{"compound": "RhAg₂KCl₆", "space_group": "R-3, no. 148", "method": "HSE06 hybrid DFT", "calculated bandgap [eV]": 3.15}
{"compound": "Rb2Li2ZrS4", "space_group": "C2/m", "method": "HSE06 hybrid DFT", "calculated bandgap [eV]": 2.26}
{"compound": "ScNa₂F₅", "space_group": "Cmcm, no. 63", "method": "r2SCAN meta-GGA", "calculated bandgap [eV]": 7.36}
{"compound": "Sr4Nb2O9", "space_group": "P1", "method": "HSE06 hybrid DFT", "calculated bandgap [eV]": 3.32}
{"compound": "KBOF₂", "space_group": "P2₁/c, no. 14", "method": "HSE06 hybrid DFT", "calculated bandgap [eV]": 8.11}
{"compound": "calcioaravaipaite (AlPbCa₂F₉)", "method": "HSE06 hybrid DFT", "calculated bandgap [eV]": 7.43}
{"compound": "C₁₂H₁₂Cl₄N₂Pt", "space_group": "P-1, no. 2", "method": "HSE06 hybrid DFT", "calculated bandgap [eV]": 2.07}
{"compound": "PaCu₂K₂Te₄", "space_group": "C2/m, no. 12", "method": "HSE06 hybrid DFT", "calculated bandgap [eV]": 1.05}
{"compound": "Sr3UO2(TeO3)4", "space_group": "C2/c", "method": "HSE06 hybrid DFT", "calculated bandgap [eV]": 3.71}
{"compound": "V4GeC2", "space_group": "R-3m", "method": "r2SCAN meta-GGA", "calculated bandgap [eV]": 0.00}
{"compound": "Ni4PdAl5", "space_group": "P4/mmm", "method": "r2SCAN meta-GGA", "calculated bandgap [eV]": 0.00}
{"compound": "CoNaFr₂F₆", "space_group": "C2/m, no. 12", "method": "HSE06 hybrid DFT", "calculated bandgap [eV]": 3.97}